TiSiO₄ [F4̄3m, no. 216], (001)-plane biaxial strain: +3%, cell clamped out of plane by LDA → calculated lowest direct bandgap 3.748 eV
Pb4Hg2S3Se3 [C2/m] by HSE06 (remark: doubtful) → calculated lowest direct bandgap 0.543 eV